First-principles data

Calculations on OsW (#51) with DFT-r2SCAN yield an RMS Fermi velocity v_F,rms of 4.86 10⁵ m/s, an ω_p (E ∥ a) of 6.73 eV, a b-axis plasma energy ħω_p of 6.30 eV and an ω_p (E ∥ c) of 6.03 eV.
Calculations on AgRa (#63) with DFT-r2SCAN yield a modulus of rigidity of 11 GPa and a modulus of elasticity in tension of 28 GPa.